DFT-LDA run on clinopyroxene MgGeO3, Sc incorporated on the Mg sublattice (Sc(Mg)) (site 2 of 2), 1 in 8 (remark: doubtful: it includes the strain energy of another functional's geometry) finished: substitution energy = -0.68 eV
DFT (r2SCAN) run on monoclinic Ag2CO3, Ga incorporated on the Ag sublattice (Ga(Ag)), 1 in 12 finished: substitution energy = -1.09 eV
BEEF-vdW run on LaPt6Ge3Si (P-6m2, hexagonal), Ni incorporated on the Pt sublattice (Ni(Pt)) (11-fold site), 1 in 18 finished: substitution energy = 0.35 eV
DFT (r2SCAN) run on Mg3ZnO4 (P-43m, cubic), Cl incorporated on the O sublattice (Cl(O)), 1 in 16 finished: substitution energy = 4.01 eV